DFT results

Formula & Space group & Case & Theory & Remark & Result \\
\hline
interstitial hydrogen close to the interface of a-Al$_2$O$_3$ on 1L WSe$_2$ & - & interface 2, 0.4 Å deep in monolayer WSe$_2$, binds 1 O when in charge state +1 and 1 Al when in charge state -1 & HISS & one site in one model; includes a wider rearrangement of the stack; not converged with the cell's size; its depth differs with its charge; the same calculation in HSE06 missed its lab check & trap energy above the valence band of 1L WSe$_2$, +1/-1 transition 1.69 eV \\
reaction 6 Mo2N(s) + (CH3)2NNH2(g) → 2 Mo2C(s) + 8 MoN(s) + 4 H2(g) & - & - & rev-vdW-DF2 & not checked against measurements & reaction energy (electronic) -3.08 eV; free energy of reaction, ΔG$_r$, at 200 °C and a partial pressure of 1 bar for each gas -5.10 eV; free energy of reaction, ΔG$_r$, at 300 °C and a partial pressure of 1 bar for each gas -5.33 eV; free energy of reaction, ΔG$_r$, at 400 °C and a partial pressure of 1 bar for each gas -5.57 eV \\
gas-phase dissociation AlCl2(iPr-amd) → AlCl(iPr-amd) + Cl & - & iPr-amd: N,N'-diisopropylacetamidinato & B2GP-PLYP-D3(BJ)//ωB97X-D3(BJ) & not checked against measurements & bond strength (BDE, 0 K) 5.37 eV \\
Cu & Fm-3m, cubic & freestanding 1.14 nm thick membrane with (110) surface orientation, made, 9 atomic layers thick, top surface covered by an ordered nitrogen overlayer at 5.5 atoms nm⁻² & DFT-r2SCAN & the adsorbed layer is unstable against desorbing as molecules & density of states at the Fermi energy per conductor atom 0.354 states/(eV atom) \\
reactant complex of the gas-phase oxidative addition NbHCp2 + SiH2Cl2 → NbH2(SiHCl2)Cp2 & - & triplet electronic state & PW6B95-D3(BJ)//ωB97X-D3(BJ) & not checked against measurements & enthalpy relative to the separated reactants at 298 K -22.9 kJ/mol \\
α-cristobalite SiO2(101) with 4.9 single silanols per nm² & - & reaction O-H* + Ni(dmamp)2 → O-Ni(dmamp)* + Hdmamp (first ligand exchange; dmamp = 1-dimethylamino-2-methyl-2-propoxo), 1.63 nm² cell & HSE06-D3(BJ)//r2SCAN+rVV10 & not checked against measurements & pre-reaction adsorption energy, negative when bound -1.88 eV; reaction energy from separated reactants to separated products -0.70 eV; energy of reaction from isolated reactants to adsorbed products, before any product desorbs -1.77 eV; energy of desorption of the gaseous product 1.07 eV \\
CuI & F-43m, cubic & pure shear stress on the (111) plane in the [1-10] direction & DFT-PBEsol & - & true shear stress τ at γ = 42% 2.76 GPa; true shear stress τ at γ = 45.5% 2.67 GPa \\
hydroxylated monoclinic HfO$_2$ (001) facet with 7.6 μ-OH groups per nm² & - & Cl atom (bonded to Mo) of intact adsorbed MoO2Cl2, adsorbate coverage of 0.95 per nm² & PBEsol ΔSCF on r2SCAN+rVV10 geometries & not checked against measurements & Cl 2p3/2 XPS chemical shift referenced to the Cl atom bonded to Mo in the free MoO$_2$Cl$_2$ molecule -2.30 eV \\
the reaction SiH2I2* → SiH2I* + I* on Ni-terminated δ-Ni2Si(100) (axes b < a < c) precovered with 5.7 I per nm² & - & 1.05 nm² cell & rev-vdW-DF2 & this method missed its lab check on clean surfaces' barriers; an adsorbed state may be short-lived; a lower path, on which other bonds change too, may exist & E$_a$ from the adsorbed reactant 0.88 eV; reverse barrier height, E$_b$,rev, from products at infinite separation on the surface 1.13 eV \\
GaN (hexagonal, P63mc) with 2.78% As occupancy on the N site (1.2×10²¹ cm⁻³) & - & without spin-orbit coupling, periodic arrangement of neutral dopant atoms, undoped bulk r2SCAN cell dimensions & LAK on r2SCAN geometries & not checked against measurements & number of free carriers per dopant atom in the host bands 0.00 \\
short-circuited RuAl(110)/Hf$_{0.5}$Zr$_{0.5}$O$_2$(001)/RuAl(110) capacitor with a ferroelectric Pca2_1 film & - & 8 cation planes thick, ordered alloy, CsCl-type RuAl strained to fit the film, abrupt single-domain model, polarization counted from cubic fluorite, with 1 O added for each outermost cation at its top interface & TASK on r2SCAN+rVV10 geometries & not checked against measurements; an electrode reconstructed; such voltages were far off in lab checks, mostly with the wrong sign & top-minus-bottom electron barrier asymmetry at D = 0, expressed as a voltage -0.07 V \\
W$_5$Si$_3$ & I4/mcm, tetragonal & W$_5$Si$_3$ structure, sheared on the (010) plane in the [001] direction, all other stresses zero & DFT-r2SCAN & - & E$_{strain}$ at shear strain γ = 1.4% 1.0 meV atom⁻¹; E$_{strain}$ at shear strain γ = 3.5% 6.3 meV atom⁻¹; E$_{strain}$ at shear strain γ = 7% 24.9 meV atom⁻¹; E$_{strain}$ at shear strain γ = 10.5% 55.4 meV atom⁻¹; E$_{strain}$ at shear strain γ = 14% 96.2 meV atom⁻¹; E$_{strain}$ at shear strain γ = 17.5% 145.1 meV atom⁻¹ \\